Calculated properties

## orthorhombic Ni2CuAl3 in Cmmm, 20 GPa
PBEsol results
mean density of states in a window of roughly ±0.2 eV centred on EF: 0.246 states/eV per atom

## tetragonal TaFePtPd in I-4m2, (001)-plane biaxial strain: -1%
PBEsol results
mean density of states in a window of roughly ±0.2 eV centred on EF: 1.097 states/eV per atom
⟨vF⟩: 2.352 10⁵ m/s
spin polarisation near the Fermi level: -69.42 %
maximum site-projected spin moment: 2.061 μB
E_strain: 2.826 meV atom⁻¹
average in-plane stress (σxx + σyy)/2 (tensile > 0): -3.111 GPa

## CuGaSi2O6 in R32
optB86b-vdW results
mean density of states in a window of roughly ±0.2 eV centred on EF: 0.220 states/eV per atom

## rhombohedral LaSc2N in R-3m
rev-vdW-DF2 results
mean density of states in a window of roughly ±0.2 eV centred on EF: 1.206 states/eV per atom
⟨vF⟩: 2.703 10⁵ m/s

## orthorhombic YZn2GaAl in Imm2
MS2 results
mean density of states in a window of roughly ±0.2 eV centred on EF: 0.192 states/eV per atom

## hexagonal HfCuGe in P63/mmc
HSE06 results
mean density of states in a window of roughly ±0.2 eV centred on EF: 0.283 states/eV per atom

## rhombohedral InB3Sb4 in R3m, 10 GPa
PBEsol+SOC results
mean density of states in a window of roughly ±0.2 eV centred on EF: 0.274 states/eV per atom

## L12 NbCo3 in Pm-3m
mBEEF results
mean density of states in a window of roughly ±0.2 eV centred on EF: 0.675 states/eV per atom
⟨vF⟩: 3.091 10⁵ m/s

## tetragonal MoNi in P4/mmm
HISS results
mean density of states in a window of roughly ±0.2 eV centred on EF: 0.625 states/eV per atom
⟨vF⟩: 5.601 10⁵ m/s
Hill shear modulus: 116.2 GPa
polycrystalline Young's modulus (Hill): 306.1 GPa
elastic constant C11: 540.2 GPa
elastic constant C12: 109.5 GPa

## rhombohedral TaMo4 in R-3m
r2SCAN results
mean density of states in a window of roughly ±0.2 eV centred on EF: 0.459 states/eV per atom

## tetragonal Cu3Ag in I4/mmm
TM results
mean density of states in a window of roughly ±0.2 eV centred on EF: 0.290 states/eV per atom
⟨vF⟩: 10.94 10⁵ m/s

## Ta2W in I4/mmm
rMS-RPBEl results
mean density of states in a window of roughly ±0.2 eV centred on EF: 0.917 states/eV per atom
⟨vF⟩: 5.430 10⁵ m/s

## rhombohedral Sc2ZrN2 in R-3m
r2SCAN results
mean density of states in a window of roughly ±0.2 eV centred on EF: 0.479 states/eV per atom
intraband plasma frequency ωp (E ∥ ab): 3.136 eV
bulk resistivity × MFP, directional mean: 21.41 10⁻¹⁶ Ω m²
ρ0λ within the basal plane: 17.26 10⁻¹⁶ Ω m²
(ρλ)_c: 41.23 10⁻¹⁶ Ω m²

## rhombohedral In2Ga3As3Bi2 in R3m
r2SCAN+SOC results
mean density of states in a window of roughly ±0.2 eV centred on EF: 0.100 states/eV per atom

## FeV in Pm-3m
rSCAN results
remark: doubtful
mean density of states in a window of roughly ±0.2 eV centred on EF: 0.916 states/eV per atom
⟨vF⟩: 3.673 10⁵ m/s
spin polarisation near the Fermi level: 19.72 %
maximum site-projected spin moment: 2.400 μB
observed: ordered moment = 0.9 μB (for Fe, ordered alloy, sublattice average, slight atomic disorder, neutron diffraction)

## cubic Mg2LuAg in F-43m, lattice parameters set to Mg2LaAg values
rev-vdW-DF2 results
mean density of states in a window of roughly ±0.2 eV centred on EF: 0.707 states/eV per atom
⟨vF⟩: 5.609 10⁵ m/s

## cubic Ge2Si in Fm-3m
PBEsol results
mean density of states in a window of roughly ±0.2 eV centred on EF: 0.495 states/eV per atom
⟨vF⟩: 11.87 10⁵ m/s
free-carrier plasma energy averaged over all directions: 10.34 eV
bulk resistivity × MFP, directional mean: 5.883 10⁻¹⁶ Ω m²

## tetragonal CeCoGe3 in I4mm, +0.5% uniaxial strain parallel to [100]
r2SCAN results
mean density of states in a window of roughly ±0.2 eV centred on EF: 0.975 states/eV per atom
E_strain: 0.222 meV atom⁻¹
uniaxial stress σ (positive in tension): 0.783 GPa

## Ni2B in I4/mcm, -1% biaxial strain in the (001) plane
WC results
mean density of states in a window of roughly ±0.2 eV centred on EF: 0.580 states/eV per atom

## hexagonal VSn in P6/mmm
LAK results
mean density of states in a window of roughly ±0.2 eV centred on EF: 0.739 states/eV per atom

## orthorhombic IrRh2 in Immm
HSE12s results
mean density of states in a window of roughly ±0.2 eV centred on EF: 0.765 states/eV per atom
⟨vF⟩: 6.029 10⁵ m/s

## hexagonal ScHf3Zr2 in P-62m
sX-LDA results
mean density of states in a window of roughly ±0.2 eV centred on EF: 0.576 states/eV per atom

## hexagonal YNiSb in P63/mmc, lattice parameters set to YNiAs values
WC results
mean density of states in a window of roughly ±0.2 eV centred on EF: 0.489 states/eV per atom
maximum site-projected spin moment: 0.000 μB

## monoclinic HfZrS3Te in Cm, (100)-plane biaxial strain: -1.5%
r2SCAN+SOC results
mean density of states in a window of roughly ±0.2 eV centred on EF: 0.090 states/eV per atom

## SrMgGa4 in P6/mmm
r2SCAN+SOC results
mean density of states in a window of roughly ±0.2 eV centred on EF: 0.420 states/eV per atom

## tetragonal Ta2Si (ditantalum silicide) in I4/mcm
HISS results
mean density of states in a window of roughly ±0.2 eV centred on EF: 0.345 states/eV per atom

## rhombohedral AlB3Sb4 in R3m
TM results
mean density of states in a window of roughly ±0.2 eV centred on EF: 0.115 states/eV per atom

## 3R-niobium(IV) selenide, -0.5% uniaxial strain parallel to [11-20]
HSE12s results
mean density of states in a window of roughly ±0.2 eV centred on EF: 0.765 states/eV per atom
⟨vF⟩: 2.782 10⁵ m/s

## tetragonal TiVMo6 in P4/mmm
AM05 results
mean density of states in a window of roughly ±0.2 eV centred on EF: 0.595 states/eV per atom

## tetragonal In2B2P3As in P-4m2
r2SCAN results
mean density of states in a window of roughly ±0.2 eV centred on EF: 0.095 states/eV per atom

## triclinic Ti4Ta4CrMo in P-1, (001)-plane biaxial strain: -1.2%
r2SCAN results
mean density of states in a window of roughly ±0.2 eV centred on EF: 1.172 states/eV per atom
E_strain: 4.212 meV atom⁻¹
average in-plane stress (σxx + σyy)/2 (tensile > 0): -3.353 GPa

## monoclinic MoNi2 in C2/c
SOGGA results
mean density of states in a window of roughly ±0.2 eV centred on EF: 0.806 states/eV per atom